Simulation summary

According to BEEF-vdW, SnSi (#4) has an onset of the high-absorption region (α ≥ 10/μm) of 1.114 eV, an optical reflectance for 589 nm light of 62.22 %, a refractive index at 589 nm of 5.642, an imaginary part of the refractive index at 589 nm of 3.952, a refractive index at 193 nm of 0.634 and an imaginary part of the refractive index at 193 nm of 2.338.

At the r²SCAN level, pyrochlore Lu$_{2}$Zr$_{2}$O$_{7}$ (#227) shows an onset of the high-absorption region (α ≥ 10/μm) of 4.925 eV, an optical reflectance for 589 nm light of 13.65 %, a refractive index at 589 nm of 2.172, an imaginary part of the refractive index at 589 nm of 0.000, a refractive index at 193 nm of 2.655 and an imaginary part of the refractive index at 193 nm of 0.774.

At the GGA-PBEsol level, neutral V$_\text{O}$ in alpha-cristobalite SiO$_{2}$ (24 atoms/cell) shows an onset of the high-absorption region (α ≥ 10/μm) of 5.873 eV, an optical reflectance for 589 nm light of 4.875 %, a refractive index at 589 nm of 1.567, an imaginary part of the refractive index at 589 nm of 0.000, a refractive index at 193 nm of 1.725 and an imaginary part of the refractive index at 193 nm of 0.326.

According to HSE06, Ca$_{2}$MgTe$_{2}$S (#71) has an onset of the high-absorption region (α ≥ 10/μm) of 3.855 eV, an optical reflectance for 589 nm light of 18.67 %, a refractive index at 589 nm of 2.522, an imaginary part of the refractive index at 589 nm of 0.000, a refractive index at 193 nm of 2.213 and an imaginary part of the refractive index at 193 nm of 2.275.

According to GGA-PBEsol, KNaAg$_{2}$I$_{4}$ (#23) has an onset of the high-absorption region (α ≥ 10/μm) of 2.886 eV, an optical reflectance for 589 nm light of 17.35 %, a refractive index at 589 nm of 2.428, an imaginary part of the refractive index at 589 nm of 0.000, a refractive index at 193 nm of 2.046 and an imaginary part of the refractive index at 193 nm of 1.403.

At the HSE06 level, CdHgZn$_{3}$Se$_{5}$ (#8) shows an onset of the high-absorption region (α ≥ 10/μm) of 2.646 eV, an optical reflectance for 589 nm light of 25.57 %, a refractive index at 589 nm of 3.014, a refractive index at 193 nm of 2.752 and an imaginary part of the refractive index at 193 nm of 2.381.

At the r²SCAN level, Mg$_{4}$SnS$_{3}$Te$_{2}$ (#8) shows an onset of the high-absorption region (α ≥ 10/μm) of 2.247 eV, an optical reflectance for 589 nm light of 33.56 %, a refractive index at 589 nm of 3.750, an imaginary part of the refractive index at 589 nm of 0.124, a refractive index at 193 nm of 2.105 and an imaginary part of the refractive index at 193 nm of 2.195.

At the HSE06 level, Pb$_{2}$Sn$_{2}$SeTe$_{3}$ (#8) shows an onset of the high-absorption region (α ≥ 10/μm) of 1.114 eV, an optical reflectance for 589 nm light of 68.97 %, a refractive index at 589 nm of 6.269, an imaginary part of the refractive index at 589 nm of 5.289, a refractive index at 193 nm of 1.340 and an imaginary part of the refractive index at 193 nm of 1.783.

According to r²SCAN, NaCuTiF$_{6}$ (#149) has an onset of the high-absorption region (α ≥ 10/μm) of 0.946 eV, an optical reflectance for 589 nm light of 0.739 %, a refractive index at 589 nm of 1.188, an imaginary part of the refractive index at 589 nm of 0.000 and a refractive index at 193 nm of 1.851.

According to vdW-DF2, SrCuCl4 (I4/mcm) (remark: doubtful: so small a gap may close between the k-points) has an onset of the high-absorption region (α ≥ 10/μm) of 2.754 eV, an optical reflectance for 589 nm light of 12.87 %, a refractive index at 589 nm of 2.005, an imaginary part of the refractive index at 589 nm of 0.419, a refractive index at 193 nm of 2.498 and an imaginary part of the refractive index at 193 nm of 0.564.

According to GGA-PBEsol, RbTl$_{2}$NbSe$_{4}$ (#121) has an onset of the high-absorption region (α ≥ 10/μm) of 2.263 eV, an optical reflectance for 589 nm light of 33.84 %, a refractive index at 589 nm of 3.771, an imaginary part of the refractive index at 589 nm of 0.193, a refractive index at 193 nm of 1.087 and an imaginary part of the refractive index at 193 nm of 1.712.

According to rev-vdW-DF2, Al2 Ga2 S2 Se1 Te1 (Cm, No. 8) has an onset of the high-absorption region (α ≥ 10/μm) of 2.528 eV, an optical reflectance for 589 nm light of 28.87 %, a refractive index at 589 nm of 3.317, an imaginary part of the refractive index at 589 nm of 0.128, a refractive index at 193 nm of 1.492 and an imaginary part of the refractive index at 193 nm of 2.314.

At the MN12-SX level, Ag$_{2}$SiSTe$_{2}$ (#36) shows an onset of the high-absorption region (α ≥ 10/μm) of 2.391 eV, an optical reflectance for 589 nm light of 29.81 %, a refractive index at 589 nm of 3.404, an imaginary part of the refractive index at 589 nm of 0.055, a refractive index at 193 nm of 2.103 and an imaginary part of the refractive index at 193 nm of 1.827.

At the GGA-PBEsol level, MgCd4BeS3Te3 (Cm) shows an onset of the high-absorption region (α ≥ 10/μm) of 2.695 eV, an optical reflectance for 589 nm light of 25.72 %, a refractive index at 589 nm of 3.040, an imaginary part of the refractive index at 589 nm of 0.220, a refractive index at 193 nm of 1.725 and an imaginary part of the refractive index at 193 nm of 2.178.

At the HSE06 level, Y$_{2}$Ag$_{2}$ZrTiS$_{8}$ (#12) shows an onset of the high-absorption region (α ≥ 10/μm) of 2.543 eV, an optical reflectance for 589 nm light of 25.49 %, a refractive index at 589 nm of 3.017, an imaginary part of the refractive index at 589 nm of 0.243, a refractive index at 193 nm of 2.169 and an imaginary part of the refractive index at 193 nm of 1.217.

According to TPSSh, In$_{2}$AlPSb$_{2}$ (#6) has an onset of the high-absorption region (α ≥ 10/μm) of 2.153 eV, an optical reflectance for 589 nm light of 36.31 %, a refractive index at 589 nm of 3.987, an imaginary part of the refractive index at 589 nm of 0.411, a refractive index at 193 nm of 1.017 and an imaginary part of the refractive index at 193 nm of 2.482.